Calculated properties

LAK on r2SCAN geometries predicts that a Ga atom (bonded to 4 O at 1.80 to 1.93 Å) in underdense amorphous InGaZnO$_{4}$ of density 4.75 g/cm³ (defect-free, quenched sample 2) (remark: such values missed their lab check; a learned potential made the glass) has a C_Q(⁷¹Ga) of 24.8 MHz.